Computed values

Crystal	System	Method	Remark	Result
gaseous MoOBr	name: bromooxomolybdenum	G0W0@ωB97X-D3(BJ)//ωB97X-D3(BJ)	not checked against measurements	electron binding energy of occupied level 13, numbered downward from the highest with degenerate levels taken together 28.3 eV
gaseous MoBr2(CO)2	name: dibromodicarbonylmolybdenum	G0W0@ωB97X-D3(BJ)//ωB97X-D3(BJ)	not checked against measurements	electron binding energy of occupied level 13, numbered downward from the highest with degenerate levels taken together 16.2 eV; electron binding energy of occupied level 14, numbered downward from the highest with degenerate levels taken together 16.7 eV; electron binding energy of occupied level 15, numbered downward from the highest with degenerate levels taken together 19.4 eV; electron binding energy of occupied level 16, numbered downward from the highest with degenerate levels taken together 19.7 eV; electron binding energy of occupied level 17, numbered downward from the highest with degenerate levels taken together 23.8 eV; electron binding energy of occupied level 18, numbered downward from the highest with degenerate levels taken together 35.4 eV